Calculated properties

Formula & Space group & Case & Functional & Remark & Computed electronic band gap [eV] \\
\hline
TaVWSi$_{6}$(010) surface & Fmm2, No. 42 & film thickness 11.9 Å & r²SCAN+D3(BJ)-ATM & - & 0.0 \\
Au$_{3}$Ag$_{2}$Sn$_{3}$(11$\bar{2}$0) surface & P6$_{3}$/mcm, No. 193 & film thickness 8.2 Å & DFT-PBEsol & - & 0.0 \\
NbNiB$_{2}$(001) surface & Pnma, No. 62 & film thickness 4.1 Å & HSE12 & - & 0.0 \\
Pd5Zn6 & C2/m & (110) surface, 10.5 Å film & HISS & - & 0.0 \\
TaV$_{5}$ & P2/m, No. 10 & - & hybrid DFT (HSE06) & doubtful: it relaxed to a cell whose proportions differ from the given one's by over 8% & 0.0 \\
Pt5Ag & P4/mmm & (110) surface, 3.9 Å film & hybrid DFT (HSE06) & - & 0.0 \\
VMo$_{4}$(001) surface & C2/m, No. 12 & film thickness 8.0 Å & HSE03 & - & 0.0 \\
MgHgSe2 & Pmn21 & - & RS-DDH & - & 1.2 \\